* amorphous SiO2 with 4.1 OH/nm², bis(cyclopentadienyl)dimethylhafnium adsorbed, 1.45 nm² cell: rev-vdW-DF2//r²SCAN+rVV10 (remark: not checked against measurements; one patch of a glass that a learned potential made; the slab has a lower form) adsorption energy for molecular (undissociated) adsorption, negative if favorable -1.09 eV